When Nb2O5 (phase not stated) is measured, the density is 4.5 g/cm³ and the cohesive energy is 6.79 eV per atom. With DFT (r2SCAN), we obtain for Nb$_{2}$O$_{5}$ [I$\bar{4}$] a density ρ of 4.58 g cm⁻³, a signed distance to the hull of all other phases (positive above) of 6 meV/atom and an E$_{coh}$ per atom of 6.75 eV/atom.

With DFT (r2SCAN), we obtain for CaHf$_{8}$O$_{17}$ [R3] a density ρ of 9.72 g cm⁻³, a signed distance to the hull of all other phases (positive above) of 60 meV/atom and an E$_{coh}$ per atom of 7.61 eV/atom.

With rev-vdW-DF2, we obtain for IrSn$_{2}$Y [Cmcm] a density ρ of 9.85 g cm⁻³, a signed distance to the hull of all other phases (positive above) of 48 meV/atom and a N(E$_{F}$) of 0.45 per eV per atom.

With r2SCAN+rVV10, we obtain for In13Ga3Sb22 [P3m1] a density ρ of 5.81 g cm⁻³, a signed distance to the hull of all other phases (positive above) of 38 meV/atom, an E$_{coh}$ per atom of 2.89 eV/atom and a N(E$_{F}$) of 0.06 per eV per atom.

Calculations on Br$_{2}$Cl$_{2}$Na$_{2}$Pd [Cmce] with r2SCAN+rVV10 yield a density ρ of 3.68 g cm⁻³, a signed distance to the hull of all other phases (positive above) of 49 meV/atom and an E$_{coh}$ per atom of 3.11 eV/atom.

Calculations on Al$_{7}$B$_{12}$Cd$_{3}$ [P31m] with DFT (r2SCAN) yield a density ρ of 4.40 g cm⁻³, a signed distance to the hull of all other phases (positive above) of 44 meV/atom, an E$_{coh}$ per atom of 4.67 eV/atom and a N(E$_{F}$) of 0.15 per eV per atom.

With DFT (r2SCAN), we obtain for Au$_{11}$Mg$_{6}$ReSc$_{6}$Sn$_{12}$ [Pm] a density ρ of 8.61 g cm⁻³, a signed distance to the hull of all other phases (positive above) of 69 meV/atom, an E$_{coh}$ per atom of 3.86 eV/atom and a N(E$_{F}$) of 0.41 per eV per atom.

When La2Se3 (I-43d) is measured, the density is 6.32 g/cm³ and the cohesive energy is 5.11 eV per atom (heats of formation). Calculations on La2Se3 [Pnma] with r2SCAN+rVV10 yield a density ρ of 6.10 g cm⁻³, a signed distance to the hull of all other phases (positive above) of -68 meV/atom and an E$_{coh}$ per atom of 5.67 eV/atom.

As measured, CaSc2O4 (Pnma) has a density of 3.89 g/cm³. Calculations on CaSc2O4 [Cmcm] with DFT (r2SCAN) yield a density ρ of 3.89 g cm⁻³, a signed distance to the hull of all other phases (positive above) of 16 meV/atom and an E$_{coh}$ per atom of 6.75 eV/atom.

Calculations on Ca$_{2}$Co$_{17}$ [R$\bar{3}$m] with DFT (r2SCAN) yield a density ρ of 7.45 g cm⁻³, an E$_{coh}$ per atom of 4.38 eV/atom and a N(E$_{F}$) of 0.70 per eV per atom.

With DFT (r2SCAN), we obtain for Ba4CrTiS8 [Pmc21] a density ρ of 3.93 g cm⁻³, a signed distance to the hull of all other phases (positive above) of 20 meV/atom and an E$_{coh}$ per atom of 4.79 eV/atom.

Calculations on MgIr2P2 [I4/mmm] with DFT (r2SCAN) yield a density ρ of 10.45 g cm⁻³, an E$_{coh}$ per atom of 5.06 eV/atom and a N(E$_{F}$) of 0.364 per eV per atom.

With HSE06+D3, we obtain for AsMoSbTe$_{2}$ [P3m1] a density ρ of 7.53 g cm⁻³ and a signed distance to the hull of all other phases (positive above) of 164 meV/atom.

With r2SCAN+rVV10, we obtain for La$_{2}$SeTe$_{4}$Ti [Pnma] a density ρ of 6.73 g cm⁻³, a signed distance to the hull of all other phases (positive above) of 20 meV/atom and an E$_{coh}$ per atom of 4.84 eV/atom.

Calculations on CsCuSSiTe$_{2}$ [C222$_{1}$] with DFT-PBEsol yield a density ρ of 4.65 g cm⁻³ and a signed distance to the hull of all other phases (positive above) of 85 meV/atom.

Calculations on Al$_{2}$C$_{2}$TaTi$_{2}$ [R$\bar{3}$m] with DFT (r2SCAN) yield a density ρ of 6.14 g cm⁻³, a signed distance to the hull of all other phases (positive above) of 83 meV/atom, an E$_{coh}$ per atom of 6.34 eV/atom and a N(E$_{F}$) of 0.50 per eV per atom.

With r2SCAN+rVV10, we obtain for Bi$_{2}$Cs$_{2}$O$_{12}$RbTa$_{3}$ [Cm] a density ρ of 6.31 g cm⁻³ and an E$_{coh}$ per atom of 5.78 eV/atom.

With DFT (r2SCAN), we obtain for NaZr2N3 [I4/mmm] a density ρ of 4.46 g cm⁻³ and an E$_{coh}$ per atom of 5.98 eV/atom.

With DFT (r2SCAN), we obtain for Zr8Pb3C7 [P-3m1] a density ρ of 8.09 g cm⁻³, a signed distance to the hull of all other phases (positive above) of 32 meV/atom, an E$_{coh}$ per atom of 6.78 eV/atom and a N(E$_{F}$) of 0.28 per eV per atom.

With r2SCAN+rVV10, we obtain for CdIn4As4Te [P-3m1] a density ρ of 5.70 g cm⁻³, a signed distance to the hull of all other phases (positive above) of 108 meV/atom, an E$_{coh}$ per atom of 2.95 eV/atom and a N(E$_{F}$) of 0.22 per eV per atom.

Calculations on Ba$_{7}$BiCu$_{4}$Ir$_{4}$O$_{24}$ [P4$_{2}$] with r2SCAN+U yield a density ρ of 8.00 g cm⁻³ and a signed distance to the hull of all other phases (positive above) of 21 meV/atom.

With r2SCAN+rVV10, we obtain for Sn2AsTe [R-3m] a density ρ of 6.45 g cm⁻³, a signed distance to the hull of all other phases (positive above) of 28 meV/atom, an E$_{coh}$ per atom of 3.28 eV/atom and a N(E$_{F}$) of 0.34 per eV per atom.

Calculations on W2AlB2 [P42/nmc] with DFT (r2SCAN) yield a density ρ of 12.50 g cm⁻³, an E$_{coh}$ per atom of 6.72 eV/atom and a N(E$_{F}$) of 0.21 per eV per atom.

Calculations on AgAl$_{4}$ [R$\bar{3}$m] with DFT (r2SCAN) yield a density ρ of 4.43 g cm⁻³, a signed distance to the hull of all other phases (positive above) of 10 meV/atom, an E$_{coh}$ per atom of 3.45 eV/atom and a N(E$_{F}$) of 0.29 per eV per atom.

Calculations on AgHg [P4/nmm] with DFT-PBEsol yield a density ρ of 13.41 g cm⁻³, a signed distance to the hull of all other phases (positive above) of 30 meV/atom and a N(E$_{F}$) of 0.26 per eV per atom.

Calculations on Mg$_{63}$N$_{48}$SiZn$_{8}$ [P3] with DFT (r2SCAN) yield a density ρ of 3.08 g cm⁻³, a signed distance to the hull of all other phases (positive above) of 77 meV/atom and an E$_{coh}$ per atom of 3.73 eV/atom.

With DFT (r2SCAN), we obtain for As$_{2}$Ca$_{2}$O$_{7}$ [P4$_{1}$2$_{1}$2] a density ρ of 3.85 g cm⁻³, a signed distance to the hull of all other phases (positive above) of 9 meV/atom and an E$_{coh}$ per atom of 4.98 eV/atom.

With r2SCAN+U, we obtain for Mg$_{3}$O$_{4}$V [Cmmm] a density ρ of 4.10 g cm⁻³ and a signed distance to the hull of all other phases (positive above) of 6 meV/atom.

Calculations on Mo$_{2}$TaW$_{2}$ [I4/mmm] with DFT (r2SCAN) yield a density ρ of 15.23 g cm⁻³, a signed distance to the hull of all other phases (positive above) of -5 meV/atom, an E$_{coh}$ per atom of 7.15 eV/atom and a N(E$_{F}$) of 0.30 per eV per atom.

Calculations on In2(CN2)3 [Im-3] with DFT (r2SCAN) yield a density ρ of 4.23 g cm⁻³, a signed distance to the hull of all other phases (positive above) of 67 meV/atom and an E$_{coh}$ per atom of 5.09 eV/atom.

With DFT (r2SCAN), we obtain for GeIrO$_{4}$ [P2/m] a density ρ of 7.67 g cm⁻³, a signed distance to the hull of all other phases (positive above) of 237 meV/atom and an E$_{coh}$ per atom of 4.87 eV/atom.

With DFT (r2SCAN), we obtain for KMnAs4 [C2] a density ρ of 3.74 g cm⁻³, a signed distance to the hull of all other phases (positive above) of 178 meV/atom and an E$_{coh}$ per atom of 2.82 eV/atom.